Formula & Space group & Method & Result & experiment \\
\hline
La2Ir & R-3m & revTPSS & ρ 8.51 g/cm^3; N(E_F) 1.05 per eV per atom & - \\
LaY2O4 & No. 166 & r2SCAN meta-GGA & ρ 6.16 g/cm^3; signed distance to the hull of all other phases (positive above) 104 meV atom⁻¹; atomisation energy per atom 6.90 eV atom⁻¹; N(E_F) 0.23 per eV per atom & - \\
Ta4W2Re2O23 & No. 155 & r2SCAN+rVV10 & ρ 7.08 g/cm^3; atomisation energy per atom 6.69 eV atom⁻¹ & - \\
Cu2Au5In & I4/mmm & r2SCAN meta-GGA & ρ 15.37 g/cm^3; signed distance to the hull of all other phases (positive above) 49 meV atom⁻¹; atomisation energy per atom 3.47 eV atom⁻¹; N(E_F) 0.28 per eV per atom & - \\
NiMn3Mo2N6 & No. 160 & r2SCAN meta-GGA & ρ 7.21 g/cm^3; signed distance to the hull of all other phases (positive above) 37 meV atom⁻¹; atomisation energy per atom 5.02 eV atom⁻¹ & - \\
Ba10CoMo9O40 & No. 82 & r2SCAN+U & ρ 4.88 g/cm^3; signed distance to the hull of all other phases (positive above) 34 meV atom⁻¹ & - \\
CaYGaGeO6 & No. 6 & r2SCAN meta-GGA & ρ 5.69 g/cm^3; signed distance to the hull of all other phases (positive above) 65 meV atom⁻¹; atomisation energy per atom 5.74 eV atom⁻¹ & - \\
neodymium oxytungstate & No. 142 & r2SCAN meta-GGA & ρ 7.33 g/cm^3; signed distance to the hull of all other phases (positive above) 24 meV atom⁻¹ & Nd2WO6 (monoclinic, scheelite-related, C2/c): density = 7.55 g/cm³ (single crystal, X-ray density, X-ray diffraction) \\
MgAl2Te2S2 & No. 164 & r2SCAN+rVV10 & ρ 3.62 g/cm^3; signed distance to the hull of all other phases (positive above) 9 meV atom⁻¹; atomisation energy per atom 3.97 eV atom⁻¹ & - \\
K2Ba6Ge4Te5 & No. 5 & r2SCAN+rVV10 & ρ 4.69 g/cm^3; signed distance to the hull of all other phases (positive above) 165 meV atom⁻¹; atomisation energy per atom 3.86 eV atom⁻¹ & - \\
indium(I) selenide & No. 194 & r2SCAN+rVV10 & ρ 6.23 g/cm^3; signed distance to the hull of all other phases (positive above) 74 meV atom⁻¹; atomisation energy per atom 3.03 eV atom⁻¹; N(E_F) 0.29 per eV per atom & In2Se (phase not stated): density = 6.17 g/cm³ \\
NiTi2Mo7S18 & Cm & r2SCAN meta-GGA & ρ 4.50 g/cm^3; signed distance to the hull of all other phases (positive above) 73 meV atom⁻¹; atomisation energy per atom 4.80 eV atom⁻¹; N(E_F) 0.25 per eV per atom & - \\
Ba3SnP3 & No. 14 & r2SCAN+rVV10 & ρ 4.70 g/cm^3; signed distance to the hull of all other phases (positive above) -12 meV atom⁻¹; atomisation energy per atom 4.09 eV atom⁻¹ & - \\
LiCa6Cu22 & No. 225 & r2SCAN meta-GGA & ρ 5.96 g/cm^3; signed distance to the hull of all other phases (positive above) 40 meV atom⁻¹; atomisation energy per atom 3.51 eV atom⁻¹; N(E_F) 0.34 per eV per atom & - \\
InNbO3 & R-3 & r2SCAN+rVV10 & ρ 5.05 g/cm^3; signed distance to the hull of all other phases (positive above) 87 meV atom⁻¹; atomisation energy per atom 5.90 eV atom⁻¹ & - \\
La47Ni15InN & No. 8 & r2SCAN meta-GGA & ρ 6.48 g/cm^3; signed distance to the hull of all other phases (positive above) 36 meV atom⁻¹; atomisation energy per atom 4.29 eV atom⁻¹; N(E_F) 1.02 per eV per atom & - \\